DFT results

Crystal, Symmetry, System, Functional, Result
hexagonal CoSb6Se2, P-62m, -, AM05, electronic density of states at the Fermi level N(E_F) 0.690 states/eV per atom
cubic ordered Zn0.25Cd0.75O, Pm-3m, -, LDA, electronic density of states at the Fermi level N(E_F) 0.064 states/eV per atom
cubic Mn, Fm-3m, -, PBE, electronic density of states at the Fermi level N(E_F) 1.524 states/eV per atom; average electron speed at the Fermi level 3.964 10⁵ m/s
tetragonal Co4FePt3, I4/mmm, +1% biaxial strain in the (001) plane, PBEsol, electronic density of states at the Fermi level N(E_F) 1.143 states/eV per atom; max. atomic spin moment m_s 2.904 μB; mean in-plane stress (negative in compression) 3.025 GPa
cubic Au, Fm-3m, -, WC+SOC, electronic density of states at the Fermi level N(E_F) 0.312 states/eV per atom; average electron speed at the Fermi level 12.59 10⁵ m/s
GeTe, P63/mmc, -, PBEsol, electronic density of states at the Fermi level N(E_F) 0.164 states/eV per atom; average electron speed at the Fermi level 6.167 10⁵ m/s; E − E_rocksalt 59.17 meV atom⁻¹
tetragonal ZnCuO2, P4/mmm, -, PBEsol, electronic density of states at the Fermi level N(E_F) 0.357 states/eV per atom; average electron speed at the Fermi level 4.735 10⁵ m/s
hexagonal TiTe2, P63/mmc, on the lattice of MoTe2, r²SCAN+rVV10, electronic density of states at the Fermi level N(E_F) 0.461 states/eV per atom